DFT results

* α-cristobalite SiO₂(101) surface with 4.9 single silanol groups/nm², reaction Si-O-H* + ZrCl4 → Si-O-ZrCl3* + HCl (next cycle's ligand exchange; following O-H* + SiCl4 → O-SiCl3* + HCl and then O-SiCl3* + H2O → O-SiCl2(OH)* + HCl and then O-SiCl2(OH)* + H2O → O-SiCl(OH)2* + HCl and then O-SiCl(OH)2* + H2O → O-Si(OH)3* + HCl; the grafted Si is bonded to one O of the surface), simulation cell of area 1.63 nm²: HSE06-D3(BJ)//r²SCAN+rVV10 (remark: r2SCAN+rVV10 missed its lab check on barriers) intrinsic activation energy (adsorbed state to transition state) 0.89 eV, barrier height measured from the separated reactants -0.61 eV, reverse barrier from the adsorbed products 0.33 eV, overall energy barrier including desorption (largest rise from any state to a subsequent one) 0.89 eV